Calculations on Zn₃BeTe₄ (space group I-42m) with r2SCAN+rVV10 yield a mass per unit volume of 5.59 g cm⁻³, a formation energy ΔEcp relative to the most competing phases of 6 meV/atom and an E_coh per atom of 2.88 eV atom⁻¹.
With r2SCAN meta-GGA, we obtain for Li₆Cu₅CoO₁₂ (space group C2/m) a mass per unit volume of 4.53 g cm⁻³, a formation energy ΔEcp relative to the most competing phases of 41 meV/atom, an E_coh per atom of 4.12 eV atom⁻¹ and an electronic density of states at the Fermi level N(EF) of 0.30 per eV per atom.